DFT results

When tetragonal WOs₂Ni (P4/mmm) is calculated with DFT-PBEsol, the lowest zone-centre optic mode frequency (negative when imaginary) is 118.2 cm-1. When monoclinic PbGe₃SSe₃ (Cm) is calculated with PET-OMat-S (machine-learned potential), the lowest zone-centre optic mode frequency (negative when imaginary) is 49.47 cm-1. When rhombohedral SrZnSSe (R3m) is calculated with MACE-MPA-0 (machine-learned potential), the lowest zone-centre optic mode frequency (negative when imaginary) is -35.66 cm-1. We ran MACE-MPA-0 (machine-learned potential) on rhombohedral Y₃BiO₆ (R3̄) and found that its lowest zone-centre optic mode frequency (negative when imaginary) is 54.81 cm-1.